Simulation summary

formula	symmetry	system	functional	defect formation energy [eV]
In3Ga3As2Sb4	P3m1	neutral As-on-Ga antisite (site 1 of 3), 36-atom cell, from the pure elements	PET-OMat-S+D3(BJ) (machine-learned potential)	1.3